Simulation summary

optB86b-vdW run on thallium monochloride (space group Cmcm, No. 63) finished: theoretical density = 6.64 g/cm3, energy above the convex hull of competing phases = 7 meV/atom; vs experiment: TlCl (cubic, Pm-3m): density 7 g/cm³ (293 K)
r²SCAN+rVV10 run on MgLi₃TeCl₃ (space group R3m, No. 160) finished: average volume per atom = 23.9 Å³/atom